amorphous InGaZnO₄ quenched at 3 K/ps, O atom (bonded to 1 In and 2 Ga; 3.15 Å from the defect) at an O vacancy holding one H (charge +1; as H on metal; the missing O was bonded to 2 Ga and 1 Zn; nearest metals Ga at 1.7 Å, Zn at 1.8 Å, Ga at 2.1 Å, Zn at 3.6 Å and In at 3.6 Å) by LAK on r²SCAN geometries (remark: such values missed their lab check; a learned potential made the glass; includes a lasting rearrangement of the glass) → ¹⁷O C_Q 4.50 MHz